First-principles data

When a Zr(0001) coating on KBr(110) is calculated with r²SCAN+rVV10, the interfacial spacing d is 2.27 Å.

When an Ir(001) coating on ZnTiO3(0001) is calculated with r²SCAN+rVV10, the interfacial spacing d is 2.06 Å.